According to r2SCAN, interstitial C near the interface of SiO2 on 4H-SiC(11-20) (4.7 Å into the amorphous SiO2 from interface 1, bonded to 2 O + 1 Si at charge +2, bonded to 1 O + 2 Si at charge -2) (remark: one site in one model; shallow levels aren't counted; includes a wider rearrangement of the stack) has an equilibrium charge state for E_F = E_VBM of 4H-SiC of 2 e and a stable charge q for a Fermi energy at the 4H-SiC conduction-band edge of -1 e.